Computed values

K2ZnSiSe4 in No. 121, (301) facet; r²SCAN; surface energy 0.34 J/m2
intermetallic TaPt3 in No. 11, (201) facet; r²SCAN; surface energy 2.24 J/m2
K8PdI6 (potassium palladium iodide) in No. 225, (311) facet; r2SCAN+rVV10; surface energy 0.23 J/m2
intermetallic WRu2Os in No. 63, (001) facet; r²SCAN; surface energy 2.71 J/m2
BeZnSn2As4 (beryllium zinc tin arsenide) in No. 82, (100) facet; r²SCAN; surface energy 0.82 J/m2
CaSe (calcium selenide) in No. 166, (01-12) facet; r²SCAN; surface energy 0.62 J/m2
ordered Sn0.1Si0.9 in No. 44, (101) facet; r²SCAN (remark: may be polar); surface energy 1.39 J/m2
B37N35 in No. 8, (310) facet; r²SCAN; surface energy 3.30 J/m2
Mg3AlSb2P in No. 20, (100) facet; r2SCAN+rVV10; surface energy 0.58 J/m2
ThPaN2 (thorium protactinium nitride) in No. 123, (110) facet; r²SCAN; surface energy 1.55 J/m2
TaNi7P2 (tantalum nickel phosphide) in No. 139, (103) facet, nonmagnetic calculation; r²SCAN; surface energy 1.84 J/m2
SrAgAlGe2 (strontium silver aluminum germanide) in No. 119, (103) facet; r²SCAN; surface energy 0.50 J/m2
La2Zr2O7 (lanthanum zirconate) in No. 227, (331) facet; r2SCAN+rVV10; surface energy 1.43 J/m2
Ba9Ca3La4Fe8O30 in P1, (110) surface; r2SCAN+U; surface energy 1.02 J/m2
SiC2H3F3 in Pma2, (021) surface; r2SCAN+rVV10; surface energy 0.10 J/m2
ScCo2P2 in I4/mmm, (102) surface; r²SCAN; surface energy 1.68 J/m2
CsRb(SH)(SeH) in No. 6, (010) facet; r2SCAN+rVV10 (remark: perhaps lowered by a distortion); surface energy 0.20 J/m2
perovskite ScVO3, (021) facet; r²SCAN; surface energy 1.62 J/m2
Bi3HfTiTa11O36 in No. 1, (10-1) facet; r²SCAN; surface energy 0.74 J/m2
intermetallic Ru4Pt2Ga7 in No. 139, (112) facet; r²SCAN; surface energy 1.46 J/m2
Cu2GeTe3 (copper germanium telluride) in No. 9, (001) facet; r2SCAN+rVV10; surface energy 0.44 J/m2
Li3Ta8Ir8Al3Sn5 in Pmm2, (100) surface; PBEsol; surface energy 2.50 J/m2
Ir2GeSb in No. 11, (013) facet; r²SCAN; surface energy 1.39 J/m2
Li3YSb2 (lithium yttrium antimonide) in No. 164, (01-13) facet; r2SCAN+rVV10; surface energy 0.75 J/m2